compound, space group, functional, result
BaSn2, P-3m1, r²SCAN, elastic constant C11 75.1 GPa; elastic constant C12 23.5 GPa; elastic constant C13 23.5 GPa; elastic constant C33 48.2 GPa; elastic constant C44 29.5 GPa; elastic constant C14 -15.0 GPa
Sr₂LaPd₄Ge₄, "Immm, No. 71", r²SCAN, elastic constant C11 108 GPa; elastic constant C12 54.6 GPa; elastic constant C13 63.3 GPa; elastic constant C22 139 GPa; elastic constant C23 80.4 GPa; elastic constant C33 149 GPa
ScTi₂Zn₃, "P4/mmm, No. 123", r²SCAN, elastic constant C11 129 GPa; elastic constant C12 93.3 GPa; elastic constant C13 86.5 GPa; elastic constant C33 142 GPa; elastic constant C44 92.7 GPa; elastic constant C66 103 GPa
Ni₃AlSi, "C2/m, No. 12", r²SCAN, elastic constant C44 104 GPa; elastic constant C55 73.0 GPa; elastic constant C66 79.1 GPa; elastic constant C15 27.6 GPa; elastic constant C25 20.6 GPa; elastic constant C35 -48.2 GPa
La2Pd3Al2, Cmcm, r²SCAN, elastic constant C11 140 GPa; elastic constant C12 69.6 GPa; elastic constant C13 76.2 GPa; elastic constant C22 140 GPa; elastic constant C23 60.5 GPa; elastic constant C33 112 GPa
Na₂MnCl₆, "R3̄, No. 148", r2SCAN+U+rVV10, elastic constant C15 3.0 GPa
C6H7N2NaO6, P-1, r2SCAN+rVV10, elastic constant C11 45.4 GPa; elastic constant C12 14.4 GPa; elastic constant C13 20.8 GPa; elastic constant C22 32.2 GPa; elastic constant C23 19.7 GPa; elastic constant C33 48.1 GPa
YMo2, Fd-3m, r²SCAN, elastic constant C11 198 GPa; elastic constant C12 122 GPa; elastic constant C44 49.9 GPa